Simulation summary

monoclinic FeO₄V [C2/m] by r²SCAN+U => magnetic moment per atom 0.00 Bohr magnetons per atom
tetragonal Al₂MnRh [P4/mmm] by r2SCAN => magnetic moment per atom 0.65 Bohr magnetons per atom
monoclinic InIrO₄ [P2/c] by r2SCAN => magnetic moment per atom 0.00 Bohr magnetons per atom
triclinic In₂Rb₄S₅ [P1̄] by r²SCAN+rVV10 => magnetic moment per atom 0.00 Bohr magnetons per atom